Formula, System, Functional, Remark, "Surface excess energy per unit area relative to the parent crystal, averaged over both sides [J/m2]", E − E(bulk monoclinic P21/c) [meV per cation], Absolute vacuum-level difference between the two surfaces [eV]
free-standing (101) slab of monoclinic (P21/c) Hf0.5Zr0.5O2 with 3 cation layers, "interleaved Hf and Zr atomic planes, adsorbate-free", HSE06 on r2SCAN+rVV10 geometries, "not checked against measurements; the film left that phase as it relaxed, and what it became depends on the search", 1.122, 960.6, 0.06